r2SCAN ΔSCF run on In-Zn-O in the amorphous phase (In:Zn at. ratio 1:2), Zn atom (with a share of the trapped electrons; neighbours O at 1.94, 1.97 and 2.07 Å; nearest metal Zn at 2.51 Å; 1.54 Å from the defect) at an O vacancy (charge 0; the missing O was bonded to 2 In and 2 Zn; nearest metals Zn at 1.5 Å, Zn at 1.6 Å, In at 2.3 Å, In at 2.6 Å and Zn at 2.9 Å) (remark: not checked against measurements; a learned potential made the glass) finished: Zn 2p XPS binding energy shift vs. the mean over Zn atoms in the defect-free film = 0.28 eV
DFT (r2SCAN) run on B-doped ZnO (P63mc, 1.39% of Zn sites substituted, 5.9×10²⁰ cm⁻³), periodic array of neutral dopants, at the undoped r2SCAN lattice (remark: not checked against measurements) finished: average linear lattice strain if the cell were allowed to relax = -0.252 %, stress-free strain along c = -0.207 %, fractional change in lattice spacing normal to c if the supercell were relaxed = -0.274 %, dopant-induced linear strain normalized to dopant density = -4.28 Å^3, calculated bandgap variation arising from impurity-induced lattice strain alone = 0.010 eV
hybrid DFT (HSE06) run on Hf1 O4 Zr1 [Pc, no. 7], N_O-N_O, an ordered alloy, in its lowest form at each charge (remark: the spin is unsure; not checked against measurements) finished: change in defect formation energy at -1.5% volumetric strain under hydrostatic deformation, charge state +2, Fermi level at the VBM = 156 meV, change in defect formation energy at +1.5% volumetric strain under hydrostatic deformation, charge state +2, Fermi level at the VBM = -163 meV, E_form(ε_biax = -2%) − E_form(ε_biax = 0), (001) plane, q = +2, EF = EV = 226 meV, E_form(ε_biax = +2%) − E_form(ε_biax = 0), (001) plane, q = +2, EF = EV = -230 meV, strain-induced shift in formation energy for charge state q = +2 with EF at the valence band maximum, uniaxial stress along [100], ε = -1% = 35 meV, strain-induced shift in formation energy for charge state q = +2 with EF at the valence band maximum, uniaxial stress along [100], ε = +1% = -34 meV
DFT (r2SCAN) run on In-Ga-O in the amorphous phase (In:Ga at. ratio 1:1), Ga atom (bonded to 4 O; 3.91 Å from the defect) at an O vacancy holding one H (charge -1; as H on metal; the missing O was bonded to 1 In and 2 Ga; nearest metals Ga at 1.6 Å, Ga at 1.6 Å, In at 2.3 Å, In at 3.4 Å and Ga at 3.6 Å) (remark: such values missed their lab check; a learned potential made the glass; metals trap two of the electrons, and in HSE06 such forms are almost never as stable as charge +1) finished: nuclear quadrupole coupling constant C_Q of ⁷¹Ga = 9.4 MHz, quadrupolar asymmetry = 0.29
DFT (r2SCAN) run on Mo3 Si1 [Pm-3n, no. 223], Cr3Si-type structure, in tension along [100], other stresses relaxed (remark: past the first instability in r2SCAN) finished: strain energy at 35% tensile strain = 936.0 meV atom⁻¹, strain energy at 37.5% tensile strain = 1016.0 meV atom⁻¹
DFT (r2SCAN) run on interstitial F atom in the vicinity of the a-HfO2/a-InGaZnO4 interface, 5.0 Å into the amorphous InGaZnO4 from interface 2, bonded to 1 In + 1 Zn at charge -1 (remark: one site in one model; shallow levels aren't counted) finished: stable defect charge from VBM to CBM of amorphous InGaZnO4 = -1 e
DFT (r2SCAN) run on cubic Y2O3, Si_Y-N_O, charge +2, C1 symmetry, local vibrational mode: the 4th highest of 5 (remark: its lab check passed, but had no case like this) finished: vibrational frequency in the harmonic approximation = 757 1/cm, harmonic frequency with the defect's ²⁸Si replaced by ³⁰Si = 754 1/cm, harmonic frequency ω with nitrogen-15 substituted for the defect's nitrogen-14 atom = 755 1/cm, harmonic frequency ω with an O atom 1.68 Å away from the defect's Si labeled as ¹⁸O instead of ¹⁶O = 735 1/cm
DD-PBE0 on HSE06 geometries run on diamond cubic Si [Fd-3m], Au on Si's site next to interstitial Li, charge +1, spin 3/2, about C3v symmetry, nucleus: Si with 4 Si at 2.35 to 2.36 Å, 5.86 Å from the atom with the most spin, mean of 3 alike (remark: the ground state is unsure; the isotropic part lacks core polarization) finished: isotropic hyperfine constant a(²⁹Si) = -5.01 MHz, anisotropic part b of the silicon-29 hyperfine interaction (where A∥ = a + 2b) = -1.74 MHz
optB86b-vdW on r2SCAN geometries run on C2 Si1 Ti3 [P6_3/mmc, no. 194], hafnium diffusing by the vacancy mechanism, on Si's site, paired with a vacancy of Si (remark: not checked against measurements; activation energies built on it missed their lab check) finished: migration barrier within the (001) plane = 0.97 eV, highest saddle-point energy for solute jumps, relative to the most stable solute–vacancy pair = 0.97 eV
r2SCAN+rVV10//rev-vdW-DF2 run on reaction SiBr* + H* → HBr* + Si* on Si-terminated ZrSi2(021) (axes c < a < b) (remark: the same calculation in rev-vdW-DF2 missed its lab check; only an estimate, as no saddle converged) finished: activation energy relative to the separately adsorbed reactants = 1.90 eV
r2SCAN ΔSCF run on Mo(110)/amorphous Al2O3/Mo(110) with an excess of 6.2 O atoms nm⁻², added Ti atom (bonded to 4 O at 1.87 to 2.00 Å and 2 Mo at 3.02 to 3.37 Å; 2.3 Å into the amorphous Al2O3 from the electrode's outer plane) at Ti on Al's site (2.3 Å into the amorphous Al2O3 from the electrode's outer plane) in a stack (remark: atoms' shifts narrowly missed their lab check; one small model of the interface; the stack has a lower, rebuilt form; includes a wider rearrangement of the stack; atoms move off their sites; a final state screened by an electron from the metal, up to 1 eV under the poorly screened one; the oxide's binding energies are probably too high) finished: Fermi-level-referenced Ti 2p3/2 binding energy (calibrated with one measured line) = 455.79 eV
DFT (r2SCAN) run on single H trapped at an O vacancy in amorphous In–W–O with an In:W cation ratio of 14:1 (remark: a learned potential made the glass; not checked against measurements; only 4 of 12 sites gave a value) finished: standard deviation among sites of the energy per H to fill the vacancy from gaseous H2, empty vacancy at q = 0, filled vacancy at q = +1, Fermi level at the conduction band edge = 0.50 eV
BEEF-vdW on rev-vdW-DF2 geometries run on pristine (0001) facet of Co, ordered monolayer of the phosphonic acid C11H26NO3P (R-PO(OH)2 → RPO3H* + ½ H2, R = 11-aminoundecyl), 3.81 molecules per nm², 1 per cell (remark: this kind of calculation missed its lab check; such changes were mostly too negative) finished: coating-induced work function change = -2.27 eV
harmonic transition-state theory on RPBE//rev-vdW-DF2 run on reaction TiCl4* → TiCl3* + Cl* on Al-terminated γ-TiAl(110) precovered with 6.6 C2H5 per nm², 1.37 nm² cell (remark: the surface itself rearranges; may include the slab's own magnetism; the program warned about an electronic state; an adsorbed state may be short-lived; the saddle has no imaginary mode on a rigid slab; the layer rearranges into a higher form than its reference, and a lower one may exist; may include a further rebuilding of the surface; may be too fast, as any rise to the separated fragments isn't counted; the reactant is unbound in this method, so this means little) finished: log10 of the forward rate constant in s⁻¹ at 200 °C = -13.5, log10 of the forward rate constant in s⁻¹ at 300 °C = -8.9, log10 of the forward rate constant in s⁻¹ at 400 °C = -5.7
rev-vdW-DF2 run on Al(CH3)2Cl adsorbed on Al-terminated RuAl(100) precovered with 3.1 (Cp) per nm², 1.61 nm² cell (remark: this method missed its lab check on clean surfaces; the clean surface's cell may differ in width; it binds differently on the clean surface) finished: E_ads − E_ads(clean surface), positive if weaker = 0.91 eV
r2SCAN ΔSCF run on In-Zn-O in the amorphous phase (In:Zn at. ratio 2:1), nearest metal to an H on metal at an O vacancy holding two H (charge 0) (remark: not checked against measurements; a learned potential made the glass; some sites include a lasting rearrangement of the glass) finished: ΔEB(Zn 2p) relative to the Zn average in the defect-free film (mean of 4 sites where the atom is Zn) = 0.17 eV, ΔEB(Zn 2p) relative to the Zn average in the defect-free film (minimum of 4 Zn sites) = 0.03 eV, maximum ΔEB(Zn 2p) over 4 Zn-occupied sites, referenced to the mean for Zn in the defect-free film = 0.35 eV, 1-standard-deviation spread of the Zn 2p XPS chemical shift over the 4 sites at which that atom is zinc = 0.14 eV
HSE06-D3//r2SCAN+rVV10 run on ZrCp(NMe2)3 adsorbed on Si0.5Ge0.5(100), with OH on each dimer's Si and H on its Ge, on alternate sides of the row, coverage 0.82 per nm², reacted: ZrC11H24N3 (with H from the surface, on O) (remark: not checked against measurements; one random arrangement of the alloy; other products may be lower) finished: reactive adsorption energy from the gas (negative if exothermic) = -2.29 eV
DD-RSH-CAM run on C1 N4 Si2 [Aea2, no. 41], Pb_Si (remark: spin-orbit coupling matters here, and is left out) finished: E(0/2-) - E_VBM = 3.62 eV, E_CBM - E(0/2-) = 3.84 eV
hybrid DFT (HSE06) run on Hf1 O4 Si1 [I4_1/amd, no. 141], Co_Hf, charge 0, spin 5/2, about Cs symmetry, nucleus: O with 1 Si at 1.63 Å, 1 Co at 1.98 Å and 1 Hf at 2.23 Å, 1.98 Å from the atom with the most spin finished: ¹⁷O A_iso = -15.5 MHz, anisotropic ¹⁷O hyperfine coupling constant b (A∥ = a + 2b) = -2.33 MHz, spin density integrated over the atom's Voronoi cell = 0.107 electrons, net s-electron spin within the atom's projector augmented-wave sphere = 0.009 electrons, PAW-sphere p spin population of the atom = 0.091 electrons
hybrid DFT (HSE06) run on α-quartz GeO2 [P3_121, no. 152], Y_Ge-N_O, charge +1, spin 1/2, about C1 symmetry, nucleus: O with 1 Ge at 1.70 Å and 1 Y at 2.05 Å, 3.3 Å from the atom with the most spin (remark: a lower, rearranged state exists) finished: ¹⁷O A_iso = -0.84 MHz, anisotropic ¹⁷O hyperfine coupling constant b (A∥ = a + 2b) = -1.60 MHz, ¹⁷O quadrupolar coupling constant CQ = -5.90 MHz, η_EFG = 0.07, spin density integrated over the atom's Voronoi cell = 0.009 electrons, PAW-sphere p spin population of the atom = 0.007 electrons
PBEsol on HSE06 geometries run on theta-Al2O3 [C2/m], N on O's site next to N on O's site, charge +1, spin 1/2, on the O site with 3 Al at a mean 1.79 Å and the O site with 3 Al at a mean 1.79 Å, about C2h symmetry, nucleus: Al with 4 O at 1.75 to 1.80 Å, 4.56 Å from the atom with the most spin, mean of 4 alike (remark: this charge is never the stable one) finished: e²qQ/h of ²⁷Al = 5.93 MHz, spin density integrated over the atom's Voronoi cell = 0.001 electrons
r2SCAN+rVV10 run on free-standing (100) film of 6 cation layers cut from body-centred tetragonal (P42/mnm) ZnO, indexed on a 5.5 × 5.5 × 3.3 Å cell, 2×1 cell, with 4 H2O taken up on each face per 36 Å² cell (remark: not checked against measurements; some molecules are loosely bound and turn easily; sensitive to the arrangement of H; the k-mesh can miss a band edge) finished: ionisation potential averaged over the two faces = 5.91 eV, electron affinity χ (two-surface average) = 4.38 eV, calculated bandgap energy (counting any surface states) = 1.52 eV
RPBE//r2SCAN+rVV10 run on monoclinic HfO2(-111) hydroxylated to 2.3 terminal OH/nm² and 2.3 bridging OH/nm², with 2.3 H2O/nm², reaction O-H* + BCl3 → O-BCl2* + HCl (first ligand exchange), 1.31 nm² cell (remark: not checked against measurements; other bonds change too) finished: ΔE_rxn (separated reactants → separated products) = -0.63 eV
DFT (r2SCAN) run on amorphous-phase Ga2O3, O atom (bonded to 3 Ga; to 4 Ga without the defect; 3.26 Å from the defect) at an O vacancy (charge +2; the missing O was bonded to 3 Ga; nearest metals Ga at 1.6 Å, Ga at 2.1 Å, Ga at 2.2 Å, Ga at 3.1 Å and Ga at 3.3 Å) (remark: such values missed their lab check; a learned potential made the glass; includes a lasting rearrangement of the glass) finished: C_Q (e²qQ/h) of ¹⁷O = -3.43 MHz, quadrupolar asymmetry = 0.10